{"formula": "NaRe3O9", "sg": "P-3m1", "xc": "DFT-r2SCAN", "cell volume per atom [Å³ per atom]": 12.4}
{"formula": "Ba7HfSn6O21", "sg": "R-3", "xc": "a calculation of effective masses (r²SCAN on HSE06's structure, without spin-orbit coupling)", "average hole effective mass [m₀]": 2.03, "electron DOS mass [m₀]": 0.27, "electron effective mass in the lightest direction [m₀]": 0.27, "largest principal value of the conduction-band effective mass tensor [m₀]": 0.27, "splitting between the lowest and next conduction bands at the conduction band minimum [eV]": 3.06, "m*_DOS,h [m₀]": 6.50}